First-principles data

## N2 Na1 Ta1 (R-3m), keeping the CuTaN2 lattice
TPSS results
conduction-band effective mass: 0.77 m0

## Ca1 Hf1 O6 Ru1 Sr1 (F-43m)
PBE results
density of states N(E) averaged over approximately EF ± 0.2 eV: 0.262 states/eV per atom
DOS spin polarization near EF: -93.63 %

## N1 Te1 Ti2 (Pmm2), keeping the Hf2NTe lattice
LDA results
remark: doubtful
mean Fermi speed: 1.917 10⁵ m/s

## InRuF4 (P-43m)
MACE-MPA-0 (machine-learned potential) results
remark: without LO-TO splitting
highest phonon wavenumber at q = 0 (without LO–TO splitting): 417 1/cm

## Ge3 Sb4 (P6_3/m)
r2SCAN+D3(BJ) results
remark: doubtful: it includes the strain energy of another functional's geometry
ΔEf: 0.35 eV per atom

## C5 Hf6 (C2/m)
PET-MAD-S 1.6 (machine-learned potential) results
atomic volume: 13.6 Å^3/atom

## hcp zinc metal, -1% strain applied along the [0001] axis
r2SCAN results
lowest zone-center optical phonon frequency (negative if imaginary): 81.28 1/cm

## S4 Sn1 Zr1 (P-3m1)
PBE+D3(BJ) results
ΔEf: -1.11 eV per atom